With PBEsol with spin–orbit coupling + Landauer transport, we obtain for the Mo-doped Σ5 (210)[001] symmetric tilt grain boundary in bcc W (W-site substitution, solute areal density 1.11 nm⁻²) (remark: the same calculation in r2SCAN missed its lab check on pure metals' clean boundaries; may not be converged) a specific resistance added to the clean boundary's of 0 fΩ m², a specific resistance of 1.59 fΩ m², a mean electron reflection probability of 55.8 % and a Landauer conductance per area of 0.3500 ×10¹⁵ S/m².